First-principles data

The (101) face of CuIr$_{4}$ (I4/m) (9.6 Å slab) was studied in DFT-PBEsol, where its specific surface energy equals 3.20 J/m^2. The (11$\bar{2}$0) face of Cu$_{3}$NiCo (R3m) (5.0 Å slab) was studied in HISS (remark: doubtful: it includes the strain energy of another functional's geometry), where its specific surface energy equals 1.37 J/m^2. Within EAM (force field), the (110) face of FeMo$_{2}$Ta$_{3}$ (P4/mmm) (8.9 Å slab) is found to have a specific surface energy of 2.21 J/m^2. The (100) face of Cu$_{3}$Ba$_{2}$O$_{5}$ (Cmmm) (7.9 Å slab) was studied in DFT (r2SCAN), where its specific surface energy equals 0.72 J/m^2. The (100) face of AgV$_{2}$O$_{6}$ (P$\bar{1}$) (6.9 Å slab) was studied in DFT (r2SCAN) (remark: doubtful: it includes the strain energy of another functional's geometry), where its specific surface energy equals 0.41 J/m^2. Within hybrid DFT (HSE06), the (010) face of Cu$_{5}$Pd$_{6}$V (Cmmm) (11.7 Å slab) (remark: doubtful: it includes the strain energy of another functional's geometry) is found to have a specific surface energy of 1.38 J/m^2. Within hybrid DFT (HSE06), the (11$\bar{2}$0) face of PdBaAs (P$\bar{6}$m2) (4.3 Å slab) (remark: doubtful: it includes the strain energy of another functional's geometry) is found to have a specific surface energy of 0.80 J/m^2. The (100) face of AlZrSc (I4mm) (11.0 Å slab) was studied in r2SCAN+SOC (remark: doubtful: it includes the strain energy of another functional's geometry), where its specific surface energy equals 1.78 J/m^2. Within MACE-MPA-0 (machine-learned potential), the (110) face of PtTa (Cmcm) (5.4 Å slab) is found to have a specific surface energy of 1.92 J/m^2. The (100) face of AuPtRhTi (I$\bar{4}$m2) (11.9 Å slab) was studied in hybrid DFT (HSE06) (remark: doubtful: it includes the strain energy of another functional's geometry), where its specific surface energy equals 2.12 J/m^2. The (101) face of AlTa$_{2}$ (I4/mcm) (5.9 Å slab) was studied in EAM (force field), where its specific surface energy equals 1.55 J/m^2. Within DFT (LDA), the (110) surface of AuCu4 (I4/m) (16.5 Å film) (remark: doubtful: it includes the strain energy of another functional's geometry) is found to have a specific surface energy of 2.26 J/m^2. Measurements on Cu0.8Au0.2 (alloy) find a mean surface energy of 1.16 J/m² (1123 K). The (110) face of Co$_{2}$TaTi (P4/mmm) (6.0 Å slab) was studied in HSEsol (remark: doubtful: it includes the strain energy of another functional's geometry), where its specific surface energy equals 2.81 J/m^2. The (110) surface of FrTlCl3 (Fm-3m) (15.6 Å film) was studied in DFT-PBEsol, where its specific surface energy equals 0.12 J/m^2. The (001) surface of LaAlO3 (C2/c) (11.3 Å film) was studied in DFT-PBEsol, where its specific surface energy equals 0.71 J/m^2. Within DFT (r2SCAN), the (010) surface of MoPAs (Cmc21) (22.9 Å film) is found to have a specific surface energy of 1.07 J/m^2. The (001) face of Ir$_{2}$Ba (P4$_{3}$32) (10.0 Å slab) was studied in DFT (LDA) (remark: doubtful: it includes the strain energy of another functional's geometry), where its specific surface energy equals 1.88 J/m^2. The (100) face of PdTa$_{3}$ (Cmmm) (6.9 Å slab) was studied in DFT (r2SCAN), where its specific surface energy equals 2.78 J/m^2. The (110) face of ZnZr$_{5}$ (P4/mmm) (6.7 Å slab) was studied in DFT (r2SCAN), where its specific surface energy equals 1.57 J/m^2. The (110) surface of Ta2Ni2GeSi (Pmc21) (9.8 Å film) was studied in DFT-PBEsol, where its specific surface energy equals 2.81 J/m^2. The (001) face of NiNbAs (Pnma) (10.8 Å slab) was studied in r2SCAN+rVV10, where its specific surface energy equals 2.14 J/m^2. Within hybrid DFT (HSE06), the (11$\bar{2}$0) face of NbHf$_{3}$N$_{4}$ (R$\bar{3}$m) (6.3 Å slab) (remark: doubtful: it includes the strain energy of another functional's geometry) is found to have a specific surface energy of 2.71 J/m^2. Within DFT-PBEsol, the (311) face of InPd$_{3}$ (Pm$\bar{3}$m) (3.6 Å slab) is found to have a specific surface energy of 1.70 J/m^2. The (100) face of ZnPt$_{2}$ScSr (I$\bar{4}$m2) (8.3 Å slab) was studied in DFT-PBEsol, where its specific surface energy equals 1.14 J/m^2. The (11$\bar{2}$0) face of ordered In$_{0.6}$Al$_{0.4}$P$_{0.2}$Sb$_{0.8}$ (R3m) (6.6 Å slab) was studied in HSE12s (remark: doubtful: it includes the strain energy of another functional's geometry), where its specific surface energy equals 0.55 J/m^2. The (100) face of MoTa$_{4}$C$_{4}$ (I4/m) (6.9 Å slab) was studied in DFT (r2SCAN), where its specific surface energy equals 2.76 J/m^2. Within DFT-PBEsol, the (010) face of fergusonite TaGdO$_{4}$ (C2/c) (16.5 Å slab) is found to have a specific surface energy of 1.41 J/m^2. The (100) face of Zn$_{3}$Pt (I4/mmm) (9.5 Å slab) was studied in r2SCAN+SOC (remark: doubtful: it includes the strain energy of another functional's geometry), where its specific surface energy equals 1.35 J/m^2. The (10$\bar{1}$0) face of Sn$_{2}$Ga$_{3}$PtCa$_{3}$ (P$\bar{6}$2m) (12.5 Å slab) was studied in PET-MAD-S 1.6 (machine-learned potential), where its specific surface energy equals 0.77 J/m^2. Within EAM (force field), the (100) face of AlAu$_{8}$ (C2/m) (13.2 Å slab) is found to have a specific surface energy of 1.16 J/m^2. Within DFT (r2SCAN), the (10$\bar{1}$0) face of Sc$_{3}$As$_{2}$S (P$\bar{3}$m1) (9.8 Å slab) is found to have a specific surface energy of 1.94 J/m^2. Within r2SCAN+SOC, the (110) face of ZnAgYLa (F$\bar{4}$3m) (7.7 Å slab) (remark: doubtful: it includes the strain energy of another functional's geometry) is found to have a specific surface energy of 0.95 J/m^2.